First-principles data

YSeF [P63/mmc], (11-20) surface, 3.9 Å film; PBEsol; ionisation energy 6.4 eV
LiYS2 [I41/amd], (101) surface, 9.7 Å film; r2SCAN+rVV10; ionisation energy 6.1 eV
Cs3AgF4 [Immm], (100) facet, slab thickness = 6.0 Å; PBEsol; ionisation energy 2.8 eV
Ti2Fe3Sb2 [R3m], (11-20) facet, slab thickness = 8.3 Å; r2SCAN+rVV10; ionisation energy 4.2 eV
In2Te3 (diindium tritelluride) [R-3c], (10-11) facet, slab thickness = 9.2 Å; HSEsol (remark: doubtful: this k-mesh is coarse for a metal); ionisation energy 5.8 eV
monoclinic aluminium niobate [C2/m], (110) facet, slab thickness = 7.2 Å; mTASK; ionisation energy 7.2 eV
Cd2OSe [Pnma], (100) facet, slab thickness = 15.0 Å; r2SCAN+D4; ionisation energy 5.0 eV
CaZnPH [P6_3mc], (11-20) facet, slab thickness = 9.9 Å; PBEsol; ionisation energy 4.1 eV
Cs2Cu2SSe [Amm2], (010) surface, 5.4 Å film; HSE12s; ionisation energy 3.1 eV
AgCuSnTe3 [P2_1/m], (010) facet, slab thickness = 4.3 Å; r2SCAN; ionisation energy 4.7 eV
Na2PtS2 [Immm], (010) facet, slab thickness = 9.9 Å; HSEsol; ionisation energy 5.4 eV
RbAuS2 [P4/mbm], (101) facet, slab thickness = 14.5 Å; optB88-vdW; ionisation energy 4.5 eV